DFT results

pyrite-type PtN2, N-site Zn, site fraction 1/16 by rMS-RPBEl (remark: doubtful: it includes the strain energy of another functional's geometry) -> substitutional energy 4.51 eV
FeTaGe [P6_3mc, #186], Ta-site Nb, site fraction 1/12 by PET-OMat-S (machine-learned potential) -> substitutional energy -0.10 eV
AlCuSTe [Cc, #9], Te-site Se, site fraction 1/10 by r²SCAN+D4 -> substitutional energy -0.71 eV
orthorhombic perovskite TiBaO3, O-site S (next to 2 Ti), site fraction 1/24 by LDA (remark: doubtful: it includes the strain energy of another functional's geometry) -> substitutional energy 4.65 eV
PtRh2Mg6 [P-3m1, #164], Pt-site Ir, site fraction 1/4 by OFR2 (remark: doubtful: it includes the strain energy of another functional's geometry) -> substitutional energy 1.02 eV
MnMg2CaSe4 [Fmmm, #69], Se-site As (next to 1 Ca, 4 Mg and 1 Mn), site fraction 1/16 by PBEsol -> substitutional energy 1.81 eV
Ga3AuTi4 [P4/mmm, #123], Ga-site Sn (site 2 of 2), site fraction 1/12 by PET-OMat-S (machine-learned potential) -> substitutional energy 0.60 eV
Ag3Sr5 [Fmmm, #69], Sr-site Ba (4-fold site), site fraction 1/20 by PBEsol -> substitutional energy 0.14 eV
AlV2C MAX phase [P6_3/mmc, #194], vanadium-site Hf, site fraction 1/16 by HSE06 -> substitutional energy 0.52 eV
anti-K2NiF4-type Bi2Ca4O, Bi-site Se, site fraction 1/10 by r2SCAN (remark: doubtful) -> substitutional energy -0.70 eV
Al4Cu4La3 [I-42m, #121], Cu-site Co, site fraction 1/12 by HSE06 -> substitutional energy 1.03 eV
Sn2Ge7Si3 [Cm], Bi substituting for Sn (next to 3 Ge and 1 Si), 1 in 6 by LDA (remark: doubtful: it includes the strain energy of another functional's geometry) -> substitutional energy 0.92 eV
SrMgPd5P2 [P4/mmm], Se substituting for P, 1 in 8 by LAK (remark: doubtful: it includes the strain energy of another functional's geometry) -> substitutional energy 0.32 eV
Zn3LaN3 [P6_3/mmc, #194], Zn-site Al (4-fold site), site fraction 1/18 by r2SCAN -> substitutional energy -1.47 eV
Al2Cu2Pd2TiZr [P-4m2, #115], Ti-site W, site fraction 1/4 by PET-MAD-S 1.6 (machine-learned potential) -> substitutional energy 2.59 eV
Sc3RuAl2 [P4/mmm], Fe substituting for Ru, 1 in 4 by optB86b-vdW (remark: doubtful: it includes the strain energy of another functional's geometry) -> substitutional energy 0.99 eV
HgMg3Te4 [P-43m, #215], Hg-site In, site fraction 1/4 by r2SCAN -> substitutional energy 0.24 eV
VInO4-I, In-site Ag (site 2 of 2), site fraction 1/4 by r2SCAN -> substitutional energy 5.64 eV
Al6C3N2 [R-3m, #166], Al-site Nb (next to 1 N), site fraction 1/24 by mBEEF (remark: doubtful: it includes the strain energy of another functional's geometry) -> substitutional energy 2.17 eV
Nb4O5 [P4_2/nmc, #137], Nb-site Cu, site fraction 1/16 by PET-OMat-S (machine-learned potential) -> substitutional energy 2.66 eV
alpha-HgS, S-site Sn, site fraction 1/12 by LDA -> substitutional energy 1.49 eV
Al2In2AsSb3 [Cm, #8], As-site P (next to 3 Al and 1 In), site fraction 1/6 by PET-OMat-S (machine-learned potential) -> substitutional energy 0.13 eV
TaSi2 [P3_212, #153], Si-site vanadium, site fraction 1/18 by PBEsol -> substitutional energy 1.56 eV
Ga2In4P3As3 [Pm, #6], Ga-site Si (next to 1 As and 3 P), site fraction 1/4 by PBEsol -> substitutional energy 1.08 eV